DFT results

r2SCAN with semicore states run on amorphous InGaZnO4 of low density (5.24 g/cm³), O atom (bonded to 2 In and 2 Zn at 1.99 to 2.16 Å), defect-free, quenched sample 2 (remark: such values missed their lab check; a learned potential made the glass) finished: quadrupole coupling C_Q of ¹⁷O = -2.62 MHz